N on O's site in amorphous In-Zn oxide (In:Zn = 1:3) (at an O site originally bonded to Zn at 1.92 Å, Zn at 2.15 Å, In at 2.17 Å, In at 2.43 Å) was studied in HISS (remark: a learned potential made the glass; not checked against measurements, and a related check on crystals missed; a single hole may be bound too weakly; one site in one model; includes a lasting rearrangement of the glass), where its effective U of the defect equals -0.50 eV.
Within rev-vdW-DF2//r2SCAN+rVV10, the reaction O-H* + MoO2Cl2 → O-MoO2Cl* + HCl at a full inhibitor layer of butanoic acid (bound by nPrCOOH + OH* → C4H7O2* + H2O; 3.4 per nm²) on amorphous SiO2 with 4.1 OH per nm² (1.45 nm² cell) (remark: not checked against measurements; one patch of a glass that a learned potential made; the slab has a lower form) is found to have a final-state energy with products adsorbed, relative to reactants at infinite separation of 0.92 eV.
La incorporated on the Hf sublattice in hafnon (HfO<sub>4</sub>Si) (charge -1, atom: Hf with 8 O at 2.10 to 2.38 Å, 3.6 Å from the defect) was studied in PBEsol ΔSCF on r2SCAN geometries (remark: such values missed their lab check, which had only other elements; the frozen core may make Hf's shifts 10 to 20% too large), where its change in hafnium 4f binding energy from its perfect-crystal value equals -0.30 eV.
Within r2SCAN-D4//ωB97X-D3(BJ), the dissociation of gaseous Rh(CO)(PH<sub>3</sub>) into Rh(PH<sub>3</sub>) and CO (remark: not checked against measurements) is found to have a D_0 of 2.03 eV.
A surface N atom (bonded to 2 H and Si, and to Hf of the adsorbate; donating an H bond to N; level with the adsorbate-free surface's top heavy atom; one of 2 alike) beside the adsorbed product of the step Hf-N-H* + WF6 → Hf-N-WF5* + HF (earlier: HfCl4 binds at N-H and loses Cl as HCl, then NH3 replaces the grafted group's Cl with NH2, releasing HCl (three times)) on NH<sub>2</sub>- and NH-covered beta-phase Si<sub>3</sub>N<sub>4</sub>(0001) (6.0 and 6.0 per nm², respectively) (0.67 nm⁻² coverage) was studied in PBEsol ΔSCF on r2SCAN+rVV10 geometries (remark: its lab check passed, but had no case like this; the product may have lower forms), where its N 1s binding energy (referenced to the vacuum level of the adsorbate-free surface, calibrated to one measured line) equals 402.59 eV and its ΔE<sub>B</sub>(N 1s) relative to the substrate line equals 2.04 eV.
Zr on In's site in ZnInGaO4 (space group R3m) (ordered model, charge +1, no free-carrier scattering, 1e20 defects/cm³) was studied in HSE06 (partly with r2SCAN force constants) + T-matrix and Boltzmann transport (remark: the same calculation in r2SCAN missed its lab check on dopants that give free carriers; the defect's scattering is probably a little low; the change in the bonds probably reaches beyond the atoms calculated; the real, disordered material conducts heat much less well), where its lattice thermal conductivity perpendicular to the c axis at room temperature equals 26.3 W m⁻¹ K⁻¹ and its lattice contribution to the thermal conductivity in the c direction at room temperature equals 18.1 W m⁻¹ K⁻¹.
Within DD-PBE0 on HSE06 geometries, Cl incorporated on the C sublattice in 4H-CSi (4H polytype, charge +2, spin 1/2, on the hexagonal site of C, about Cs symmetry, nucleus: Cl with 4 Si at 2.26 to 2.50 Å, part of the defect, 2.5 Å from the atom with the most spin) (remark: the isotropic part lacks core polarization) is found to have an isotropic part of the ³⁵Cl hyperfine interaction of 70.8 MHz and an anisotropic HFCC b for ³⁵Cl (A∥ = a<sub>iso</sub> + 2b) of 1.78 MHz.
Within binary-encounter-Bethe (BEB) theory on Hartree-Fock orbitals with an ωB97M-V threshold, gaseous PtCl(CO)2 (name: dicarbonylchloroplatinum) (remark: not checked against measurements; Hartree-Fock's electronic state may differ from DFT's) is found to have a peak electron-impact TICS of 13.2 Å² and a peak position of the electron-impact ionization cross section of 84 eV.
B incorporated on the O sublattice in rutile O<sub>2</sub>Sn was studied in r2SCAN, where its shortest B–O bond length, q = +5 equals 1.48 Å, its distance of the B atom from the lattice site, charge +5 equals 1.84 Å, its shortest B–O bond length, q = +3 equals 1.50 Å and its distance of the B atom from the lattice site, charge +3 equals 2.99 Å.
Mo(CO)6 adsorbed on a full inhibitor layer of butanoic acid (bound by nPrCOOH + OH* → C4H7O2* + H2O; 4.5 per nm²), less one molecule per cell, on OH-terminated amorphous Al<sub>2</sub>O<sub>3</sub> (7.2 OH nm⁻²) (1.11 nm² surface unit cell) was studied in optB88-vdW//r2SCAN+rVV10 (remark: not checked against measurements; one patch of a glass that a learned potential made; the reference layer relaxed to a lower form; the slab has a lower form), where its E<sub>ads</sub> of the molecule (negative = bound) equals -1.10 eV.
barium-doped HfO<sub>2</sub> in the polar Pca2_1 phase, Ba on 3.12% of cation sites with compensating V_O on 1.56% of O sites (film constrained in plane to the (001) net of the polar phase, biaxially strained by +1%, own lowest-energy orientation, alloy modeled by one Hf<sub>31</sub>BaO<sub>63</sub> SQS) was studied in LDA (remark: not checked against measurements), where its computed E<sub>gap</sub> (counting any defect levels) equals 3.92 eV.
Within ωB97X-D3(BJ), gaseous Ge(SH)2⁻ (doublet, anion of: bis(sulfanyl)germanium) is found to have a Hirshfeld atomic charge of Ge of -0.28 e, a Hirshfeld fragment charge per hydrosulfido ligand of -0.36 e, a Hirshfeld N<sub>α</sub> − N<sub>β</sub> for the Ge atom of 0.82 and a Hirshfeld spin population on each sulfanyl ligand of 0.09.
Within LC-ωPBE-D3(BJ)/SMD//B3LYP-D4, Si-N bond scission by aqueous H<sub>3</sub>PO<sub>4</sub> in SiF<sub>3</sub>-NH<sub>2</sub> (a model cluster for Si3N4) (3 extra explicit H2O, [etchant] = 1 M, associative pathway) (remark: this method missed its lab check) is found to have a Gibbs energy ΔG of the post-reactive complex relative to the reactants at infinite separation (25 °C) of -75.5 kJ/mol.
Within r2SCAN, CdTe (space group F-43m) (in shear on (111) along [11-2], other stresses relaxed) is found to have a linear-elastic shear modulus of 10.5 GPa.
Diffusion of interstitial H in molybdenum silicide (Mo<sub>3</sub>Si) (space group Pm-3n, cubic) (over-barrier hopping only, P_H<sub>2</sub> = 1 bar, extrapolated from the dilute limit, compound precipitation ignored) was studied in PBEsol + harmonic transition-state theory on rescaled r2SCAN geometries and vibrations (remark: not checked against measurements), where its log₁₀[Φ/(atoms m⁻¹ s⁻¹)] at 100 °C equals 2.6, its log₁₀[Φ/(atoms m⁻¹ s⁻¹)] at 400 °C equals 9.9 and its log₁₀[Φ/(atoms m⁻¹ s⁻¹)] at 800 °C equals 13.3.
Within r2SCAN ΔSCF, an N atom (bonded to 6 Ti at 2.11 to 2.14 Å; 3.5 Å from the defect's centre; 4.3 Å into the electrode from the electrode's outer plane) at interstitial H (3.2 Å into the electrode from the electrode's outer plane) in a stack of TiN(001)/a-HfO<sub>2</sub>/TiN(001) stack with 5.2 extra O atoms per nm² (remark: atoms' shifts narrowly missed their lab check; one small model of the interface; the stack has a lower, rebuilt form) is found to have a ΔE<sub>B</sub>(N 1s) relative to the same atom in the defect-free system of -0.05 eV.
MoO<sub>2</sub>Cl<sub>2</sub> adsorbate on a fluorinated wurtzite-type ZnO(10-10) slab, 11.9 F atoms/nm² (undissociated, 0.75 molecules/nm²) was studied in ωB97M-V//r2SCAN+rVV10 (remark: not checked against measurements; partly dissociated, with a bond stretched by over 18%; the surface is metastable, as it has a lower form; at best metastable, as a reacted form is lower in r2SCAN+rVV10; a bond of the surface opens), where its electronic adsorption energy ΔE<sub>ads</sub>, exothermic negative equals -1.30 eV.
the TS of the protolysis PtCl2(CO)2(g) + HCOOH(g) → Pt(HCOO)Cl(CO)2(g) + HCl(g) (S = 0 pathway) was studied in ωB97X-D3(BJ), where its r_H–Cl (forming bond) equals 1.80 Å and its Mayer bond index for the forming H-Cl bond equals 0.30.
Within ωB97M-V//ωB97X-D3(BJ), the gas-phase dissociative electron attachment e⁻ + SnMe3(dmp) → SnMe2(dmp)⁻ (rearranged) + CH3 (dmp: 3-dimethylaminopropyl) (remark: not checked against measurements) is found to have a thermochemical threshold at 0 K of 1.42 eV.
near-interface V_O in a Hf<sub>0.5</sub>Zr<sub>0.5</sub>O<sub>2</sub>/SiO<sub>2</sub>/Si(001) heterostructure (2.6 Å into the amorphous SiO2 from interface 3, the second interface of SiO2 with Hf0.5Zr0.5O2, at a site bonded to 1 Hf + 1 Si) was studied in HISS (remark: one site in one model; shallow levels aren't counted), where its stable charge state at the Si VBM equals 2 e and its most stable charge state for a Fermi level at the Si conduction-band edge equals 0.00 e.
Within rev-vdW-DF2, the reaction OH* → H* + O* on Al/Ir-terminated IrAl(110) (remark: this method missed its lab check) is found to have an activation barrier relative to the adsorbed reactant of 0.85 eV.
Within HSE06, Ge incorporated on the Se sublattice in zinc-blende SeZn (space group F-43m, cubic) is found to have a ZPL energy for hole capture by the -1 charge state of 1.43 eV, a relaxation energy for hole capture in charge state -1 of 0.42 eV, an average phonon energy for hole capture in charge state -1 of 20 meV, a lower bound on the Huang–Rhys factor S for hole capture in charge state -1 of 20.9, a classical nonradiative hole-trapping barrier (defect charge -1 before capture) of 0.60 eV and a peak photon energy emitted if hole capture by the -1 charge state is radiative of 1.01 eV.
an O-O dimer formed by self-trapped holes (peroxide, defect charge +2) in an amorphous oxide with cation ratio In:Ga:Zn = 3:2:1 (within a few Å of a VBM O site, initial bond lengths: O–Zn 1.90 Å, O–In 2.08 and 2.10 Å) was studied in r2SCAN (remark: a learned potential made the glass; not checked against measurements, and a related check on crystals missed; one site in one model), where its trap depth E<sub>c</sub> − E<sub>t</sub> (2+/0) equals 1.20 eV and its trap level E<sub>t</sub> − E<sub>v</sub> (2+/0) equals 0.13 eV.
Within PBEsol + Boltzmann transport with a constant relaxation time, rock-salt ZrC (space group Fm-3m) (r2SCAN structure) (remark: the same calculation in r2SCAN missed its lab check on Hall coefficients for a constant mean free path; the mean Hall coefficient's sign depends on the scattering that is assumed) is found to have a weak-field ordinary Hall coefficient at 295 K of -0.203 ×10⁻¹⁰ m³/C.
the gas-phase dissociation AcOEt → CH3CHOC(O)CH3 + H (parent molecule: ethyl acetate) was studied in ωB97M-V//ωB97X-D3(BJ) (remark: not checked against measurements), where its D_0 equals 4.11 eV.
Within PBE0-D3(BJ)//ωB97X-D3(BJ), the gas-phase WF<sub>6</sub> + CH<sub>3</sub> abstraction product complex before separation into WF<sub>5</sub> and CH<sub>3</sub>F (spin-1/2 state) (remark: not checked against measurements; strong spin-orbit coupling is left out) is found to have a relative enthalpy ΔH at 298 K (isolated reactants taken as zero) of -19.5 kJ/mol.
Within one-shot HSE06 on r2SCAN+rVV10 orbitals and geometries, an isolated slab with 5 metal-atom layers built from bulk P42/nmc Hf<sub>0.5</sub>Zr<sub>0.5</sub>O<sub>2</sub> in the (101) orientation (indexed on a 3.6 × 3.6 × 5.2 Å cell, Hf and Zr in alternate planes, with 1 × (3 O replaced by 2 N) on each face per 45 Å² cell) (remark: not checked against measurements; it may have no barrier to the lower form; only metastable) is found to have a surface energy per unit area (mean of both faces, relative to the crystal and free NH3 and H2O at 0 K) of 2.83 J m⁻², a relative energy (references: monoclinic P21/c bulk, free NH<sub>3</sub> and free H<sub>2</sub>O, 0 K) of 922.3 meV per cation, a substitution energy relative to the bare film per 3 O replaced with 2 N, with NH<sub>3</sub> as reactant and H<sub>2</sub>O as product (negative if favourable) of 4.644 eV and an IE shift vs. bare film (from bulk E<sub>v</sub>, avg. of both faces) of 0.03 eV.
the fourth transition state in the aqueous cleavage of the Si-N bond of Si(NHSiH3)2F-NHSiH3 (a cluster model of silicon nitride) by water (helped by H2SO4) (3 further explicit waters, etchant at 1 mol/L, its parts already together, associative path; at this point: 2 H transfers) was studied in B3LYP-D4/C-PCM, where its Si(central)–N(leaving) bond length equals 1.989 Å and its unsigned wavenumber of the imaginary mode equals 413 cm-1.
the reaction acac* → CH3C(CH)O* + CH3CO* on Cu(111) (acac: acetylacetonate) was studied in rev-vdW-DF2 (remark: not checked against measurements), where its ΔE<sub>r</sub> (each adsorbed species calculated separately) equals 1.10 eV.
An O atom (bonded to 1 In and 3 Zn; 2.68 Å from the defect) at interstitial H (charge -1; as a hydroxyl; nearest metals Zn at 2.4 Å, Zn at 2.6 Å, In at 2.7 Å, In at 2.7 Å and Zn at 2.8 Å) in amorphous In-Ga-Zn-O (In:Ga:Zn = 2:1:3) was studied in HSE06 on r2SCAN geometries (remark: such values missed their lab check; a learned potential made the glass; it may ionize in a larger cell; metals trap two of the electrons, and in HSE06 such forms are almost never as stable as charge +1; includes a lasting rearrangement of the glass), where its electric quadrupole coupling constant C_Q of the O-17 nucleus equals 3.31 MHz.
The reaction Si2H6(g) → SiH3* + SiH3* (dissociative adsorption; the two halves go to facing atoms of two dimer rows) at whichever two nearby dimer atoms give the lowest path (bare Si and bare Si) on clean Si(001)-2×1, strained by −1.5% in its plane (2.29 nm² cell) was studied in RPBE//r2SCAN+rVV10 (remark: r2SCAN+rVV10 missed its lab check on barriers; a state with two lone dangling bonds may have a lower, spin-polarized form), where its activation energy from the adsorbed state equals 0.61 eV, its saddle-point energy relative to the separated reactants equals 0.76 eV, its reverse reaction barrier equals 1.88 eV and its overall kinetic barrier (largest cumulative energy climb between any state and a later one) equals 0.76 eV.
Within r2SCAN, Ti substituting for Ni at the (112) antiphase boundary in NiAl intermetallic (space group Pm-3m, cubic) (rigid-body shift (1/2)[11-1]) is found to have a magnetic moment of the titanium atom at a site remote from the fault plane of 0.95 μB.